DFT results

With RPBE//rev-vdW-DF2, we obtain for the splitting of adsorbed SiIOH into adsorbed SiOH and one iodine adatom on the silicon-terminated (10-11) plane of hexagonal MoSi$_2$ (remark: not checked against measurements; the surface itself rearranges) a surface reaction energy ΔE, each adsorbate in its own cell of -0.45 eV.

Calculations on the reaction CH$_2$CN* + O* → CHCN* + OH* on the Cu(111) surface with RPBE//rev-vdW-DF2 (remark: not checked against measurements) yield a surface reaction energy ΔE, each adsorbate in its own cell of 0.25 eV.